Calculated properties

Q: What does HSEsol give for Pm31ZnN31S in Cm?
A: The density is 8.02 g/cm³ and the energy above competing phases is 27 meV/atom.

Q: What does DFT (PBEsol) give for BiAsO4 (bismuth arsenate) in P21/m?
A: The density is 6.56 g/cm³ and the energy above competing phases is 16 meV/atom.
When BiAsO4 (monoclinic, P21/c) is measured, the density is 7.14 g/cm³ (298 K).

Q: What does rev-vdW-DF2 give for Tl2SrS2 in R-3m?
A: The density is 6.30 g/cm³ and the energy above competing phases is -3 meV/atom.

Q: What does r2SCAN meta-GGA give for Co3Ga4 in Amm2?
A: The density is 8.52 g/cm³, the energy above competing phases is 47 meV/atom, the cohesive energy is 3.80 eV/atom and the states at Fermi level is 0.34 per eV per atom.

Task: estimate the r2SCAN+rVV10 result for CsHf16Si16Sb8Te8 in C2/m.
Answer: density 7.80 g/cm³, cohesive energy 5.34 eV/atom and states at Fermi level 0.237 per eV per atom

Task: estimate the DFT (PBEsol) result for Fe7Rh2Ga in P4/mmm.
Answer: density 9.33 g/cm³, energy above competing phases 46 meV/atom and states at Fermi level 0.86 per eV per atom

Q: What does r2SCAN meta-GGA give for NaAlO2 (sodium aluminate) in Cm?
A: The density is 2.77 g/cm³, the energy above competing phases is 27 meV/atom and the cohesive energy is 5.37 eV/atom.
In the lab, NaAlO2 (orthorhombic, Pna21) shows a density of 2.754 g/cm³.

Task: estimate the r2SCAN meta-GGA result for Ga3O(NO2)3(NO3)4 in R3.
Answer: density 2.40 g/cm³, energy above competing phases 102 meV/atom and cohesive energy 3.88 eV/atom

Q: What does r2SCAN+rVV10 give for grossite (calcium dialuminate)?
A: The density is 2.92 g/cm³, the energy above competing phases is 29 meV/atom and the cohesive energy is 6.44 eV/atom.
Experiment gives it a density of 2.9 g/cm³ (specific gravity).

Q: What does vdW-DF-cx give for Hf2CBi2 in R-3m?
A: The density is 12.10 g/cm³, the energy above competing phases is -64 meV/atom and the states at Fermi level is 0.35 per eV per atom.

Q: What does r2SCAN meta-GGA give for Ti2VMo3Os in Pnma?
A: The density is 9.89 g/cm³, the energy above competing phases is 14 meV/atom, the cohesive energy is 5.90 eV/atom and the states at Fermi level is 0.69 per eV per atom.

Q: What does r2SCAN meta-GGA give for CuAlTeS in Cc?
A: The density is 4.62 g/cm³, the energy above competing phases is 45 meV/atom and the cohesive energy is 3.83 eV/atom.

Task: estimate the r2SCAN meta-GGA result for Ti3GaN in Pm-3m.
Answer: density 5.51 g/cm³, energy above competing phases 111 meV/atom, cohesive energy 5.40 eV/atom and states at Fermi level 0.82 per eV per atom

Task: estimate the r2SCAN meta-GGA result for Li3GdI6 in C2/m.
Answer: density 4.48 g/cm³, energy above competing phases 28 meV/atom and cohesive energy 3.09 eV/atom

Q: What does r2SCAN meta-GGA give for Ni6GaGe2Sb in Cmcm?
A: The density is 8.87 g/cm³, the energy above competing phases is 88 meV/atom, the cohesive energy is 4.31 eV/atom and the states at Fermi level is 0.42 per eV per atom.

Q: What does r2SCAN meta-GGA give for NiAs-type manganese selenide?
A: The density is 5.63 g/cm³ and the energy above competing phases is 13 meV/atom.
In experiments on MnSe (Fm-3m), the density is 5.45 g/cm³.